At the RPBE level, interstitial N at the coincidence interface of RuAl(110) with Si-terminated 3C-SiC(111) (one solute atom per 1.64 nm², matched at 13:20 surface cells, rotated by 16.1°, SiC strained by 0.8% and -1.3%) (remark: the same calculation in r2SCAN missed its lab check; an idealized interface, with no sites tried inside the SiC) shows a change in ideal work of separation per segregant atom, Rice-Wang thermodynamic model, segregant on the RuAl fracture surface (negative if embrittling) of -0.17 eV. At the scalar-relativistic MP2 level, a free pair of neutral lithium and selenium atoms (pair energy minus the sum of the isolated-atom energies, lowest state found) (remark: not checked against measurements) shows an energy relative to the separated atoms at R = 0.1 Å of 7175.7 eV, an energy relative to the separated atoms at R = 0.125 Å of 4988.2 eV, an energy relative to the separated atoms at R = 0.15 Å of 3616.1 eV, an energy relative to the separated atoms at R = 0.2 Å of 2059.6 eV, an energy relative to the separated atoms at R = 0.25 Å of 1277.7 eV and an energy relative to the separated atoms at R = 0.3 Å of 852.3 eV. According to DD-RSH-CAM, H in an interstitial position (H_i) in cubic O3SrTi (remark: a lower state may be missing; this method missed its lab check) has a (+/0) thermodynamic transition level above the valence band edge of 3.93 eV and a (+/0) thermodynamic transition level below the conduction band edge of 0.33 eV. According to PBEsol on r2SCAN+rVV10 geometries, a (001)-oriented polar orthorhombic Hf0.5Zr0.5O2 film (space group Pca2_1) between two short-circuited RhAl(110) electrodes (8 cation planes thick, ordered alloy, CsCl-type RhAl strained to fit the film, abrupt single-domain model, polarization counted from cubic fluorite, polarized from bottom to top, with one O vacancy in the outermost layer at the top interface, one per 79 Å², neutral cell) (remark: not checked against measurements) has an uncorrected vacancy formation energy referenced to O2 at 0 K of 3.96 eV.